DFT results

Crystal & Space group & Method & Result \\
\hline
orthorhombic Ga10NiPr3 & Pmmm, #47 & r2SCAN & mean Bader charge on praseodymium atoms 1.44 e; mean Bader charge on nickel atoms -0.57 e; mean Bader charge on gallium atoms -0.38 e \\
LaMgGa & Pnma & r2SCAN & mean Bader charge on lanthanum atoms 1.12 e; mean Bader charge on magnesium atoms 0.93 e; mean Bader charge on gallium atoms -2.05 e \\
hexagonal Al2AuPdTi2 & P-6m2, #187 & r2SCAN & mean Bader charge on titanium atoms 1.27 e; mean Bader charge on palladium atoms -2.46 e; mean Bader charge on gold atoms -2.81 e; mean Bader charge on aluminum atoms 1.36 e \\
orthorhombic NiSc2Y & Immm, #71 & r2SCAN & mean Bader charge on nickel atoms -2.44 e \\
rhombohedral Co3FeTi2 & R-3m, #166 & r2SCAN & mean Bader charge on titanium atoms 1.31 e; mean Bader charge on iron atoms -0.40 e; mean Bader charge on cobalt atoms -0.74 e \\
monoclinic Ga3NiZr3 & C2/m, #12 & r2SCAN & mean Bader charge on zirconium atoms 1.42 e; mean Bader charge on nickel atoms -0.96 e; mean Bader charge on gallium atoms -1.10 e \\
monoclinic Pa3Rb2CsS8 & Cm, #8 & r2SCAN+rVV10 & mean Bader charge on cesium atoms 0.82 e; mean Bader charge on rubidium atoms 0.83 e; mean Bader charge on protactinium atoms 2.29 e; mean Bader charge on sulfur atoms -1.17 e \\
tetragonal InMnTiHf & P4mm, #99 & r2SCAN & mean Bader charge on hafnium atoms 0.90 e; mean Bader charge on titanium atoms 0.97 e; mean Bader charge on manganese atoms -0.96 e; mean Bader charge on indium atoms -0.91 e \\